{"compound": "Al2SbAs", "space_group": "No. 115", "system": "potassium substituting for aluminum (KAl), chemically ordered alloy", "method": "r2SCAN+rVV10 with HSE06 band edges", "zero phonon line (hole capture at charge -1) [eV]": 0.70}
{"compound": "Mg3CdTe4", "space_group": "No. 215", "system": "niobium substituting for cadmium (NbCd), chemically ordered alloy", "method": "r2SCAN+rVV10 with HSE06 band edges", "zero phonon line (hole capture at charge 0) [eV]": 1.95, "relaxation energy (hole capture at charge 0) [eV]": 0.31, "mean phonon energy (hole capture at charge 0) [meV]": 22, "lower bound on the Huang Rhys factor (hole capture at charge 0)": 14.1, "classical barrier to nonradiative capture (hole capture at charge 0) [eV]": 2.14, "emission width at 300 K (hole capture at charge 0) [eV]": 0.31}